Simulation summary

Fe5Ga [C2/m], +2.4% axial strain in the [010] direction by MN15-L -> magnetization M 2.26 Bohr magnetons per atom
AgAu2CoIn [P3m1] by r2SCAN+rVV10 -> magnetization M 0.39 Bohr magnetons per atom